DFT results

Calculations on neutral interstitial iodine (I_i) in ordered CsCl0.25I0.75 (Cmmm) (32-atom supercell, elemental reference states) with r²SCAN+rVV10 (remark: doubtful: the cell, or its vacuum, may be too small for this result) yield an E_form of 0.36 eV. Calculations on a neutral tellurium vacancy (V_Te) (next to 4 Ge and 2 Sn) in SnGe3SeTe3 (Cm) (48-atom supercell, elemental reference states) with LAK (remark: doubtful: it includes the strain energy of another functional's geometry) yield an E_form of 1.57 eV.